formula; case; method; remark; Ir 4f7/2 BE (vs. E_F, one-point calibration to experiment) [eV]; ΔE_B(Ir 4f7/2) relative to the substrate line [eV]
Ir(111) (clean surface); "surface Ir atom (bonded to 9 Ir, and to W of the adsorbate; 0.1 Å above the adsorbate-free surface's top heavy atom) beside reacted WOCl4 (split into Cl3OW (on Ir) and Cl (on Ir)), at a coverage of 0.98/nm²"; PBEsol ΔSCF on r²SCAN+rVV10 geometries; "its lab check passed, but had no case like this; other products may be lower"; 60.67; -0.14